Calculated properties

Within r2SCAN, ScNb4C4 in I4/m is found to have a V/N of 13 Å3/atom.

Within r2SCAN, Zn16AuSi15O48 in P1, #1 is found to have a density ρ of 4.51 g/cm^3, a decomposition energy ΔEd (compound minus competing phases) of 68 meV atom⁻¹ and a cohesive energy Ec of 5.23 eV per atom.

dysprosium aluminate perovskite was studied in r2SCAN+rVV10, where its V/N equals 10 Å3/atom.

Within r2SCAN, W2B3 in Imm2, #44 is found to have an enthalpy of formation of -0.3 eV per atom.

MnSb2Se4 in R-3m, #166 was studied in r2SCAN+rVV10, where its E_exf equals 19.15 meV/Å².

Within r2SCAN+rVV10, the (301) surface of BaCaBi3 in Pnna is found to have a surface energy of 0.6 J/m².

Within RPBE, the Y4Fe3Al16(001) surface in P4/mmm, #123 is found to have a nitrogen adsorption energy calculated with the RPBE functional of -1.14 eV.

Within r2SCAN, the Na3GdI6(110) surface in C2, #5 is found to have a surface energy of 0.1 J/m².